DFT results

We ran HSE06+D3(BJ)//r²SCAN+rVV10 on an adsorbed Fe 2-mer on clean rutile-type TiO2(110) (lowest form found, unreacted with the surface) (remark: the same calculation in r2SCAN+rVV10 missed its lab check; the program warned about an electronic state; depends on the slab's thickness) and found that its average adatom–adatom binding energy per atom of the cluster, isolated-adatom reference (positive = attractive) is 0.45 eV and its E_(N−1) + E1 − EN (adsorbed clusters and isolated adatom) is 0.90 eV.